Simulation summary

Formula	Symmetry	Functional	Hole effective mass including the polaron correction [m_e]
ZnIn2Te2S2	P1	r2SCAN+rVV10 and r2SCAN	0.49
Ca1 Ge1 Li2 O4	I$\bar{4}$2m	r2SCAN	11